DFT results

## monoclinic double perovskite Sr2CaMoO6, F substituting for O (F(O)), Wyckoff position 4e at (0.36, 0.23, 0.05)
r2SCAN with HSE06 band edges results
remark: further charges may be stable
N_unpaired (q = +1): 0.00
N_unpaired (q = 0): 1